DFT results

Formula; Symmetry; Theory; Computed electronic band gap [eV]
AcLaMgO₄; Cmcm; HSE06; 3.78